## PdPtCu4 (Cmcm)
r²SCAN results
field gradient Vzz (Pt): 4.53 ×10²¹ V/m²
field gradient's asymmetry (Pt): 0.17

## SrHfZrIr2 (I-4m2)
r²SCAN results
field gradient Vzz (Ir): -29.1 ×10²¹ V/m²
field gradient's asymmetry (Ir): 0.09
quadrupole coupling size (Ir): 574 MHz
highest NQR line (Ir): 287 MHz

## MgRh2PtB (P4/mmm)
r²SCAN results
field gradient Vzz (Pt): -19.9 ×10²¹ V/m²
field gradient's asymmetry (Pt): 0.00
field gradient Vzz (B): 0.01 ×10²¹ V/m²

## La2PdPtZn (P21/m)
r²SCAN results
field gradient Vzz (Pt): 34.5 ×10²¹ V/m²
field gradient's asymmetry (Pt): 0.92

## Sr2IrPd3Ga4 (P-4m2)
r²SCAN results
field gradient Vzz (Ir): 12.0 ×10²¹ V/m²
field gradient's asymmetry (Ir): 0.00

## NpPd2Ge2 (I4/mmm)
r²SCAN results
field gradient Vzz (Pd): 1.48 ×10²¹ V/m²
field gradient's asymmetry (Pd): 0.16
quadrupole coupling size (Pd): 23.6 MHz
highest NQR line (Pd): 7.05 MHz
field gradient Vzz (Ge): 5.62 ×10²¹ V/m²
field gradient's asymmetry (Ge): 0.03

## Rb6AuI3Br2 (C2/m)
r2SCAN+rVV10 results
field gradient Vzz (Au): -1.77 ×10²¹ V/m²
field gradient's asymmetry (Au): 0.25
quadrupole coupling size (Au): 23.4 MHz
highest NQR line (Au): 11.8 MHz

## NiPtO4 (Cmmm)
r2SCAN+U results
field gradient Vzz (Ni): -0.86 ×10²¹ V/m²
field gradient's asymmetry (Ni): 0.24
quadrupole coupling size (Ni): 3.36 MHz
highest NQR line (Ni): 1.70 MHz

## CaIr2GeSi (I4mm)
r²SCAN results
field gradient Vzz (Ir): -5.44 ×10²¹ V/m²
field gradient's asymmetry (Ir): 0.70

## IrGe (Pnma)
r²SCAN results
field gradient Vzz (Ir): 19.9 ×10²¹ V/m²
field gradient's asymmetry (Ir): 0.80
quadrupole coupling size (Ir): 393 MHz
highest NQR line (Ir): 216 MHz

## La4RhPt (P21/m)
r²SCAN results
field gradient Vzz (Pt): -24.7 ×10²¹ V/m²
field gradient's asymmetry (Pt): 0.99

## Ba2CoIr (R3m)
r2SCAN+rVV10 results
field gradient Vzz (Ir): 10.4 ×10²¹ V/m²
field gradient's asymmetry (Ir): 0.00